Simulation summary

LAK on r2SCAN geometries predicts that an O atom (bonded to 1 In and 3 Zn; 2.71 Å from the defect) at interstitial H (charge -1; as a hydroxyl; nearest metals Zn at 2.5 Å, Zn at 2.5 Å, In at 2.5 Å, Zn at 2.6 Å and Zn at 2.8 Å) in a-In-Zn-O (cation ratio In:Zn = 1:2) (remark: such values missed their lab check; a learned potential made the glass; metals trap two of the electrons, and in HSE06 such forms are almost never as stable as charge +1) has a ¹⁷O NMR quadrupolar coupling parameter C_Q of -1.73 MHz.
r²SCAN gives an O atom (bonded to 1 In and 2 Zn; 2.74 Å from the defect) at an O vacancy holding one H (charge +1; as H on metal; the missing O was bonded to 4 In; nearest metals In at 1.9 Å, In at 2.3 Å, In at 2.3 Å, In at 2.4 Å and In at 3.8 Å) in amorphous In-Ga-Zn oxide (In:Ga:Zn = 5:1:6) (remark: such values missed their lab check; a learned potential made the glass) a ¹⁷O NMR quadrupolar coupling parameter C_Q of -5.43 MHz and an asymmetry parameter η of the electric field gradient tensor of 0.47.
LAK on r2SCAN geometries gives an O atom (bonded to 3 In; to 4 In without the defect; 2.99 Å from the defect) at an O vacancy (charge +2; the missing O was bonded to 2 In, 1 Ga and 1 Zn; nearest metals Ga at 2.1 Å, In at 2.4 Å, In at 2.5 Å, Zn at 2.7 Å and In at 3.0 Å) in amorphous indium gallium zinc oxide with an atomic ratio of In:Ga:Zn = 4:2:3 (remark: such values missed their lab check; a learned potential made the glass) a ¹⁷O NMR quadrupolar coupling parameter C_Q of -3.26 MHz.
r2SCAN with semicore states gives an O atom (bonded to 2 In and 1 Ga at 1.80 to 2.08 Å) in amorphous In-Ga-Zn oxide (In:Ga:Zn = 1:3:2) (defect-free, quenched sample 5) (remark: such values missed their lab check; a learned potential made the glass) a ¹⁷O NMR quadrupolar coupling parameter C_Q of 5.39 MHz.
r²SCAN gives an O atom (bonded to 2 In, 1 Ga and 1 Zn; 3.37 Å from the defect) at interstitial H (charge +1; as a hydroxyl; nearest metals In at 2.5 Å, In at 2.7 Å, Ga at 2.7 Å, Ga at 2.9 Å and In at 3.1 Å) in non-crystalline InGaZnO4 (remark: such values missed their lab check; a learned potential made the glass; the sign means little, as η is near 1) a ¹⁷O NMR quadrupolar coupling parameter C_Q of -1.10 MHz and an asymmetry parameter η of the electric field gradient tensor of 0.94.
HSE06 on r2SCAN geometries predicts that an O atom (bonded to 1 Ga and 2 Zn at 1.82 to 1.94 Å) in amorphous indium gallium zinc oxide with an atomic ratio of In:Ga:Zn = 1:1:4 (defect-free, melt-quenched sample 3) (remark: such values missed their lab check; a learned potential made the glass) has a ¹⁷O NMR quadrupolar coupling parameter C_Q of 4.20 MHz.
r²SCAN predicts that an O atom (of a hydroxyl; neighbours Zn at 2.02 Å (which has 5 O), Zn at 2.08 Å (4 O), In at 2.41 Å (3 O); H at 0.976 Å; 0.98 Å from the defect) at interstitial H (charge -1; as a hydroxyl; nearest metals Zn at 2.4 Å, Zn at 2.4 Å, In at 2.6 Å, Zn at 2.7 Å and Zn at 2.7 Å) in amorphous indium gallium zinc oxide with an atomic ratio of In:Ga:Zn = 1:3:6 (remark: such values missed their lab check; a learned potential made the glass; metals trap two of the electrons, and in HSE06 such forms are almost never as stable as charge +1) has a ¹⁷O NMR quadrupolar coupling parameter C_Q of -5.98 MHz and an asymmetry parameter η of the electric field gradient tensor of 0.27.
HSE06 on r2SCAN geometries gives an O atom (neighbours Zn at 1.95 Å (which has 4 O), In at 2.18 Å (6 O), In at 2.20 Å (4 O), In at 2.23 Å (5 O); 2.85 Å from the defect) at an O vacancy holding two H (charge 0; as two H on metals; the missing O was bonded to 2 In and 2 Zn; nearest metals Zn at 1.8 Å, In at 2.2 Å, In at 2.4 Å, Zn at 3.0 Å and Ga at 3.4 Å) in amorphous indium gallium zinc oxide with an atomic ratio of In:Ga:Zn = 1:1:2 (remark: such values missed their lab check; a learned potential made the glass) a ¹⁷O NMR quadrupolar coupling parameter C_Q of 1.79 MHz and an asymmetry parameter η of the electric field gradient tensor of 0.47.
LAK on r2SCAN geometries predicts that an O atom (bonded to 1 Ga and 3 Zn; 3.34 Å from the defect) at an O vacancy (charge 0; the missing O was bonded to 3 Ga; nearest metals Ga at 1.5 Å, Ga at 1.7 Å, Ga at 2.3 Å, Ga at 3.1 Å and Zn at 3.1 Å) in amorphous indium gallium zinc oxide with an atomic ratio of In:Ga:Zn = 1:4:1 (remark: such values missed their lab check; a learned potential made the glass; the sign means little, as η is near 1) has a ¹⁷O NMR quadrupolar coupling parameter C_Q of -2.86 MHz.
HSE06 on r2SCAN geometries gives an O atom (bonded to 2 In and 2 Ga; to 1 In and 2 Ga without the defect; 3.50 Å from the defect) at an O vacancy (charge +2; the missing O was bonded to 1 In and 2 Ga; nearest metals Ga at 2.0 Å, Ga at 2.1 Å, In at 2.2 Å, Ga at 3.2 Å and In at 3.2 Å) in a-In-Ga-O (cation ratio In:Ga = 3:1) (remark: such values missed their lab check; a learned potential made the glass) a ¹⁷O NMR quadrupolar coupling parameter C_Q of -2.77 MHz.
HSE06 on r2SCAN geometries gives an O atom (bonded to 3 Ga; 3.10 Å from the defect) at an O vacancy (charge +2; the missing O was bonded to 1 In and 2 Ga; nearest metals Ga at 1.7 Å, Ga at 1.9 Å, In at 2.2 Å, In at 3.2 Å and Ga at 3.5 Å) in a-In-Ga-O (cation ratio In:Ga = 1:2) (remark: such values missed their lab check; a learned potential made the glass) a ¹⁷O NMR quadrupolar coupling parameter C_Q of 6.03 MHz.
r²SCAN gives an O atom (bonded to 3 In and 1 Ga; 3.53 Å from the defect) at an O vacancy holding one H (charge +1; as H on metal; the missing O was bonded to 1 In and 2 Ga; nearest metals Ga at 1.7 Å, In at 2.2 Å, Ga at 2.8 Å, In at 3.4 Å and Ga at 3.6 Å) in a-In-Ga-O (cation ratio In:Ga = 1:1) (remark: such values missed their lab check; a learned potential made the glass; includes a lasting rearrangement of the glass) a ¹⁷O NMR quadrupolar coupling parameter C_Q of -2.31 MHz and an asymmetry parameter η of the electric field gradient tensor of 0.09.
LAK on r2SCAN geometries gives an O atom (bonded to 2 In and 2 Zn; 2.85 Å from the defect) at an O vacancy (charge +2; the missing O was bonded to 1 In and 3 Zn; nearest metals In at 2.1 Å, Zn at 2.3 Å, Zn at 2.7 Å, Zn at 3.1 Å and Zn at 3.2 Å) in a-In-Zn-O (cation ratio In:Zn = 1:3) (remark: such values missed their lab check; a learned potential made the glass) a ¹⁷O NMR quadrupolar coupling parameter C_Q of -3.13 MHz.
HSE06 on r2SCAN geometries predicts that an O atom (bonded to 3 Ga; 2.67 Å from the defect) at an O vacancy holding two H (charge +2; as one H on metal and a hydroxyl; the missing O was bonded to 1 In, 2 Ga and 1 Zn; nearest metals Zn at 1.8 Å, In at 2.0 Å, Ga at 2.4 Å, Ga at 2.8 Å and Ga at 3.2 Å) in amorphous indium gallium zinc oxide with an atomic ratio of In:Ga:Zn = 1:2:1 (remark: such values missed their lab check; a learned potential made the glass; includes a lasting rearrangement of the glass) has a ¹⁷O NMR quadrupolar coupling parameter C_Q of 5.28 MHz.
r²SCAN gives an O atom (bonded to 3 In and 1 Zn at 2.06 to 2.19 Å) in amorphous indium gallium zinc oxide with an atomic ratio of In:Ga:Zn = 2:2:1 (defect-free, melt-quenched sample 5) (remark: such values missed their lab check; a learned potential made the glass; the sign means little, as η is near 1) a ¹⁷O NMR quadrupolar coupling parameter C_Q of -2.66 MHz and an asymmetry parameter η of the electric field gradient tensor of 0.92.
HSE06 on r2SCAN geometries gives an O atom (bonded to 4 In; 2.66 Å from the defect) at an O vacancy holding one H (charge +1; as H on metal; the missing O was bonded to 4 In; nearest metals In at 2.1 Å, In at 2.1 Å, In at 2.4 Å, In at 2.5 Å and In at 3.6 Å) in a-In-Zn-O (cation ratio In:Zn = 1:1) (remark: such values missed their lab check; a learned potential made the glass) a ¹⁷O NMR quadrupolar coupling parameter C_Q of 2.39 MHz.